Computed values

crystal & system & method & remark & result \\
\hline
a free-standing (010) film of 6 cation layers cut from monoclinic (P21/c) Hf0.5Zr0.5O2 & Hf and Zr in alternate planes, with 1 × (O replaced by NH) on each face per 27 Å² cell & PBEsol on r2SCAN+rVV10 geometries & not checked against measurements; sensitive to the arrangement of H & vacuum-level difference ΔE_vac between the two sides (absolute value) 0.01 eV \\
isolated slab with 2 metal-atom layers built from bulk P21/c HfO₂ in the (001) orientation & 2 H₂O adsorbed on each surface per 26 Å² cell & HSE06 on r2SCAN+rVV10 geometries & not checked against measurements; sensitive to the arrangement of H & vacuum-level difference ΔE_vac between the two sides (absolute value) 0.00 eV; ionization energy shift with respect to the bare film (referenced to the bulk band edge, average of both faces) -1.14 eV \\
a free-standing (001) film of 6 cation layers cut from non-polar orthorhombic (Pbcn) ZrO2 & indexed on a 5.0 × 5.6 × 5.2 Å cell, with 1 H2O taken up on each face per 28 Å² cell & PBEsol on r2SCAN+rVV10 geometries & not checked against measurements; the Pbcn crystal isn't quite a minimum; it may have no barrier to the lower form; sensitive to the arrangement of H; only metastable & vacuum-level difference ΔE_vac between the two sides (absolute value) 0.00 eV \\